Q: What does DFT (r2SCAN) give for the (041) surface of ZrVB4 (zirconium vanadium boride) (#55)?
A: The specific surface energy is 2.5 J m-2.